Computed values

formula & space group & theory & magnetization M [μ_B/atom] \\
\hline
Co2ZrP2 & I4/mmm & r2SCAN & 0.00 \\
CrTaB2 & Amm2 & r2SCAN & 0.00 \\